Calculated properties

r²SCAN ΔSCF on r²SCAN+rVV10 geometries gives a C atom (in CH3O3S; bonded to 3 H and S) of reacted MeSO3H (split into CH3O3S (on Hf) and H (on O)) on amorphous HfO<sub>2</sub> with a surface OH density of 6.7 nm⁻² (0.84 nm⁻² coverage) (remark: not checked against measurements; one small patch, and a learned potential made the glass; other products may be lower) a core-level C 1s binding-energy shift (relative to C bonded to 3 H and S in gaseous MeSO3H) of -1.74 eV, an initial-state part of the C 1s shift (relative to C bonded to 3 H and S in gaseous MeSO3H) of -0.57 eV and a final-state (screening) part of the C 1s shift (relative to C bonded to 3 H and S in gaseous MeSO3H) of -1.17 eV.
PBE0-D3(BJ)/SMD//B3LYP-D4 predicts that the aqueous cleavage of the Si-H bond of Si(OSiH3)3-H (a cluster model of silicon's native oxide) by H2F3⁻ (3 further explicit waters, etchant at 1 mol/L, associative path) (remark: this method missed its lab check; B3LYP-D4 and ωB97M-V disagree, so the saddle may be misplaced) has a Gibbs energy barrier at 25 °C (largest rise from the reactants or any minimum reached first) of 88.4 kJ/mol and a log10 of the Eyring rate per bond in s⁻¹ (25 °C, 1 mol/L of etchant) of -2.7.
transition-state theory on optB88-vdW//r²SCAN+rVV10 (no better than guessing on published processes) predicts that the initial uptake of (cyclopentadienyl)tris(dimethylamido)hafnium after the inhibitor N,N-dimethylaniline (100 Pa; a layer with a one-molecule gap in each cell wherever it stays) on W(110) (clean) vs. a-SiO<sub>2</sub> (4.1 OH nm⁻²) (precursor supplied at 10 Pa) (remark: r2SCAN+rVV10 missed its lab check on sticking probabilities; first steps on ideal surfaces, not a film's selectivity; one patch of a glass that a learned potential made; the slab has a lower form; this approach missed its lab check on selectivity) has a log10 of the uptake rate on W(110) over that on SiO2 (150 °C) of 0.0, a log10 of the uptake rate on W(110) over that on SiO2 (250 °C) of 0.0 and a log10 of the uptake rate on W(110) over that on SiO2 (350 °C) of -0.1.
B3LYP-D4/C-PCM with no outer waters predicts that C<sub>4</sub>H<sub>7</sub>NO<sub>4</sub> in water (singlet, protonated at amine N and carboxyl O; ligand, in any protonation state: iminodiacetate) has a highest harmonic wavenumber of 3687 cm-1.
B2GP-PLYP-D3(BJ)//ωB97X-D3(BJ) predicts that the gas-phase dissociation Si(NMe2)(OEt) → Si(OEt) + NMe2 (remark: not checked against measurements) has a bond dissociation energy at 0 K of 3.95 eV.
r²SCAN ΔSCF on HSE06 geometries predicts that an O atom (bonded to 2 Hf at 2.01 to 2.04 Å and 1 Zn at 2.08 Å; 4.9 Å from the defect's centre; 1.4 Å into the amorphous HfO2 from the interface) at an O vacancy (charge 0; 4.4 Å into the amorphous HfO2 from the interface) in a stack of amorphous HfO<sub>2</sub> film on amorphous In<sub>3</sub>GaZn<sub>2</sub>O<sub>8</sub> (remark: atoms' shifts narrowly missed their lab check; one small model of the interface) has a core-level O 1s binding-energy shift (relative to the same atom without the defect) of 0.04 eV.
PBE0-D3(BJ)//ωB97X-D3(BJ) gives gaseous Os(OH) (name: hydroxoosmium) (remark: not checked against measurements; includes a large, rough spin-orbit shift) a vertical ionization energy of 8.31 eV.
LDA predicts that silicon-doped HfO<sub>2</sub>, antipolar orthorhombic phase (Pbca), dopant concentration 18.8% of cation sites (zero pressure, one Hf<sub>26</sub>Si<sub>6</sub>O<sub>64</sub> SQS) (remark: not checked against measurements) has a shortest edge of the pseudocubic cell of 4.906 Å, a middle edge of the pseudocubic cell of 4.999 Å and a longest edge of the pseudocubic cell of 5.090 Å.
PBEsol on r²SCAN+rVV10 geometries predicts that MgO in the rock-salt structure ((001) epi film fully strained to NbN, SG I4/mmm, pc axes a ≤ b) (remark: this method missed its lab check) has an optical permittivity along a of 3.32, an optical permittivity along b of 3.32 and an optical permittivity along c of 3.12.
ωB97M-V//ωB97X-D3(BJ) gives the gas-phase DI channel e⁻ + IrO<sub>2</sub>Br<sub>2</sub> → 2e⁻ + IrO<sub>2</sub>Br⁺ + Br (remark: not checked against measurements) a thermochemical threshold energy at 0 K of 11.08 eV.
optB88-vdW//rev-vdW-DF2 gives the reaction Ta(N(CH3)2)5(NH2)* → Ta(N(CH3)2)5(NH)* + H* on N-terminated ε-TaN(10-11) (remark: this method puts whole depositions too far uphill) a reaction energy (each species adsorbed separately) of -1.34 eV.
HSE06 ΔSCF on r²SCAN+rVV10 geometries gives a Cl atom (in AlCl3HHfO2; bonded to Hf; one of 2 alike) of the adsorbed product of the step Al-O-H* + HfCl4 → Al-O-HfCl3* + HCl (earlier: AlMe3 monomer binds at O-H and loses Me as CH4, then H2O replaces the grafted group's Me with OH, releasing CH4 (twice)) on α-cristobalite SiO<sub>2</sub>(101) surface with 4.9 single silanol groups per nm² (0.61 nm⁻² coverage) (remark: not checked against measurements; the product may have lower forms) a core-level Cl 2p3/2 binding-energy shift (relative to Cl bonded to Hf in gaseous HfCl4) of -1.81 eV.
a mean-field microkinetic model on r²SCAN+rVV10//rev-vdW-DF2 (worse than guessing on published processes) gives thermal ALD of Ir on Ir(111) from Ir(EtCp)(cod), then N2O (doses: 10 Pa for 2 s then 100 Pa for 10 s, with 5 s purges, cod: 1,5-cyclooctadiene) (remark: this model missed its lab check; the model has no sink for the precursor's carbon, so any that stays limits growth; no sign that the precursor is stable) a highest temperature of the ALD window (scanned from 50 to 400 °C) of 400 °C.
PBEsol predicts that ZrO<sub>2</sub> in the tetragonal P42/nmc structure with Sm replacing 18.8% of the cations, charge-balanced by vacancies on 4.69% of the O sites (zero pressure, one Zr<sub>26</sub>Sm<sub>6</sub>O<sub>61</sub> SQS) (remark: not checked against measurements; the tetragonal cell is distorted, and is tetragonal only on average; the cell is held, and may deform if free; nearer to cubic than to tetragonal) has a mean optical permittivity of 5.36.
r²SCAN ΔSCF on r²SCAN+rVV10 geometries predicts that a surface Al atom (bonded to 3 N, and to N of the adsorbate; level with the adsorbate-free surface's top heavy atom; one of 2 alike) beside intact adsorbed SiH(NMe2)3 on bare AlN(10-10) (coverage 1.08 per nm²) (remark: its lab check passed, but had no case like this; its calibration, in a metal, may not carry over; at best metastable, as a reacted form is lower) has a core-level Al 2p3/2 binding energy (from the vacuum level of the adsorbate-free surface, calibrated to one measured line) of 77.96 eV.
r2SCAN gives the FCC Rh symmetric tilt grain boundary (Σ33, rotation axis [11-2], GB plane (714)) a radius of the largest interstitial hole, to the nearest nucleus of 2.25 Å.
LAK on r²SCAN geometries predicts that an O atom (bonded to 1 In, 2 Ga and 1 Zn; to 1 In and 2 Ga without the defect; 2.45 Å from the defect) at interstitial H (charge -1; as H on metal; nearest metals In at 1.8 Å, Ga at 2.1 Å, Ga at 2.6 Å, Ga at 2.8 Å and Ga at 2.8 Å) in amorphous InGaZnO4 (cooled at 3 K/ps) (remark: such values missed their lab check; a learned potential made the glass; usually not the lowest form at this charge; includes a lasting rearrangement of the glass) has a quadrupole coupling C_Q of ¹⁷O of 2.60 MHz.
PBE0-D3(BJ) on r²SCAN+rVV10 geometries predicts that one Xe atom in Si<sub>27</sub>C<sub>18</sub>O<sub>45</sub>H<sub>54</sub> model of porous organosilicate glass (SiCOH) with two methyls for every three silicon atoms (deepest energy well in a single cell, centered 3.01 Å from the closest atom of the undisturbed matrix, with a closest contact of 3.25 Å between Xe and H) (remark: not checked against measurements; the glass is a bond-switching model) has a solution energy (from the free gas, negative if bound) of -0.28 eV.
B2GP-PLYP-D3(BJ)//ωB97X-D3(BJ) predicts that the loss of Cl⁻ from CoClBr on gas-phase electron attachment to leave neutral CoBr (remark: not checked against measurements; spin-contaminated; an electronic state is unsure) has a thermochemical threshold energy at 0 K of 1.09 eV.
B2GP-PLYP-D3(BJ)//ωB97X-D3(BJ) predicts that the gas-phase dissociation SiH3(SH) → SiH3 + SH (remark: not checked against measurements) has a bond dissociation energy at 0 K of 3.66 eV.
RPBE//r²SCAN+rVV10 gives the etch step (*N)2(*NH)SiF + HF(g) + NH3(g) → (*N)(*NH)SiF2 + *NH + NH3(g) (HF breaking the Si-N back bond (to *N), with NH3 as the proton's relay) on β-Si3N4(0001) with 6.0 OH and 6.0 NH per nm² (1.50 nm² cell) (remark: r2SCAN+rVV10 missed its lab check on barriers; a better way to the gas may need less; the surface is metastable, as it has a lower form) an overall barrier (largest rise from any state to a later one, desorption included) of 1.48 eV.
r²SCAN molecular dynamics gives the recoil ejection of Cl from the surface of Si(111) with singly terminated top-layer atoms (0.9 per nm² carrying Cl instead of H, any others keeping H) (momentum imparted along the outward normal to the topmost atom, Cl, held to the surface by 1 Cl-Si bond, 1.15 nm² surface cell at 0 K) (remark: this method missed its lab check on differences between elements' cohesive energies) a threshold recoil energy of 4.76 eV and a ratio of the threshold recoil energy to the frozen-atom removal energy of 1.14.
LAK gives NiPdP (P-62m) (r2SCAN-optimized geometry) a mean Fermi velocity of 4.01 ×10⁵ m/s.
harmonic transition-state theory on optB88-vdW//rev-vdW-DF2 predicts that CH<sub>3</sub>N(CH<sub>2</sub>)CH<sub>2</sub>CN(CH<sub>3</sub>)CH<sub>3</sub>(a) → CH<sub>3</sub>N(CH)CH<sub>2</sub>CN(CH<sub>3</sub>)CH<sub>3</sub>(a) + H(a) on the Co(0001) facet (remark: the same calculation in rev-vdW-DF2 missed its lab check on barriers) has a log10 of the forward rate constant in s⁻¹ (200 °C) of 9.8, a log10 of the forward rate constant in s⁻¹ (300 °C) of 10.3, a log10 of the forward rate constant in s⁻¹ (400 °C) of 10.7 and a log10 of the backward rate constant in s⁻¹ (300 °C, per site at unit coverages) of 8.7.